DFT results

## Nb5MoRu2 intermetallic (#139), 99Ru Mössbauer parameters
DFT (r2SCAN) results
Ru isomer shift δ (vs. Ru metal): 0.06 mm/s
signed quadrupole coupling constant (QCC) of Ru: 0.60 mm/s
V_zz at the Ru nucleus: 7.70 ×10²¹ V/m²
(V_xx − V_yy)/V_zz at the Ru site: 0.36

## Pt5Cu2Ga intermetallic (#55)
DFT (r2SCAN) results
lightness in the CIE L*a*b* color space: 84
colour parameter a*: 0.00
CIELAB b*: 4
chroma (C*_ab): 4

## Ti5SnN (titanium tin nitride) (#71)
DFT (r2SCAN) results
enthalpy of formation: -0.71 eV atom⁻¹

## KAgZnCl5 (potassium silver zinc chloride) (#15)
r2SCAN+rVV10 results
enthalpy of formation: -1.33 eV atom⁻¹

## Li2Cu2NpTe4 (lithium copper neptunium telluride) (#12)
r2SCAN+rVV10 results
mean energy of the filled tellurium 5s states measured from the Fermi level: -11.06 eV
5p-projected electron count per Te site in the occupied bands: 4.6
mean energy of the filled tellurium 5p states measured from the Fermi level: -2.61 eV

## Mn2ZnAl intermetallic (#123)
DFT (r2SCAN) results
elastic tensor component C11: 165 GPa
elastic tensor component C12: 28.7 GPa
elastic tensor component C13: 69.4 GPa
elastic tensor component C33: 106 GPa
elastic tensor component C44: 101 GPa
elastic tensor component C66: 72.1 GPa

## C14H11EuN2O11 (#2)
r2SCAN+rVV10 results
density: 2.34 g/cc

## K2FeC2O6 (#12)
r2SCAN+U results
theoretical E_g: 3.13 eV

## Tl3Mn2I8 (thallium manganese iodide) (#12)
r2SCAN+U+rVV10 results
partial DOS of Tl 6s states at E_F per eV and Tl atom: 0.29
partial DOS of Tl 6p states at E_F per eV and Tl atom: 0.010
partial DOS of Mn 3d states at E_F per eV and Mn atom: 0.055
partial DOS of I 5p states at E_F per eV and I atom: 0.37

## LaRhPdSnSb (P4/nmm)
DFT (r2SCAN) results
average La Bader charge: 1.59 e
average Rh Bader charge: -0.67 e
average Pd Bader charge: -1.01 e
average Sn Bader charge: 0.17 e
average Sb Bader charge: -0.08 e

## LiYNpS4 (Imma)
r2SCAN+rVV10 results
electron effective mass m_n* (density of states): 12 mₑ
conduction band effective density of states N_c at 300 K: 1.1e+21 cm^-3
ΔE to next CB (same spin): 0.00 eV
effective mass of holes: 3.6 mₑ
hole DOS effective mass: 3.7 mₑ
effective DOS N_v (T = 300 K): 1.8e+20 cm^-3

## Ta3Nb4Mo2 intermetallic (#12)
DFT (r2SCAN) results
volume per atom: 17.4 Å³/atom

## Hg2ReO6H (#8)
r2SCAN+rVV10 results
theoretical lowest direct energy gap with spin–orbit effects: 2.74 eV

## CrPd9Bi2 (P4/mmm)
DFT (r2SCAN) results
average Cr Bader charge: 0.98 e
average Pd Bader charge: -0.26 e
average Bi Bader charge: 0.70 e

## Sc3Ru3Ga2B (P-62m)
DFT (r2SCAN) results
average Sc Bader charge: 1.54 e
average Ru Bader charge: -0.83 e
average Ga Bader charge: -0.79 e
average B Bader charge: -0.52 e

## ScZrRhIr (F-43m)
DFT (r2SCAN) results
unscreened plasma energy of the conduction electrons: 5.37 eV
first (lowest) plasmon energy: 12.47 eV
Q_LSP (−ε′/ε″) at 633 nm: 0.20
opaque-surface solar absorptance α_sol: 42 %
visible light transmittance of a 10 nm film: 40 %
mean imaginary dielectric constant ε₂ due to interband transitions at wavelengths of 800 to 2500 nm: 32

## CaBiIn2O6 (R3)
DFT (r2SCAN) results
average Bader volume of Ca: 12.1 Å^3
average Bader volume of Bi: 16.3 Å^3
average Bader volume of In: 12.1 Å^3
average Bader volume of O: 14.2 Å^3

## SrNiSn4 (Cmcm)
DFT (r2SCAN) results
volume per atom: 24.6 Å³/atom

## Tl2SrUS4 (P2/m)
r2SCAN+rVV10 shifted to the HSE06 gap results
589 nm refractive index along an indicatrix axis inclined at 38° to a: 2.45
n(589 nm) at 20° from c: 2.55
b-axis refractive index at 589 nm: 2.57

## C6H16F6N2OTi (#2)
r2SCAN+rVV10 results
shortest H–O distance: 0.97 Å
shortest N–H distance: 1.03 Å
shortest H–C distance: 1.08 Å
shortest H–F distance: 1.71 Å
shortest Ti–F distance: 1.86 Å

## (H3O)Ga(H5O2)F5·2H2O (#7)
r2SCAN+rVV10 shifted to the HSE06 gap results
long-wavelength refractive index: 1.41
clamped-ion dielectric permittivity ε(∞): 2.00
optical constant n at 589 nm: 1.42
birefringence in the long-wavelength limit: 0.026
birefringence value (Δn) at λ = 589 nm: 0.026
reciprocal dispersive power: 100

## ZrHfAsP (#186)
DFT (r2SCAN) results
shortest Hf–P distance: 2.56 Å
shortest Zr–P distance: 2.59 Å
shortest Hf–As distance: 2.76 Å

## RbMnRhCl6 (rubidium manganese rhodium chloride) (#149)
hybrid DFT (HSE06) results
theoretical smallest valence-to-conduction band separation at the same k-point: 3.28 eV

## Li4IBrCl2 (#31)
r2SCAN+rVV10 results
shortest Li–Cl distance: 2.35 Å
shortest Li–Br distance: 2.49 Å
shortest Li–I distance: 2.72 Å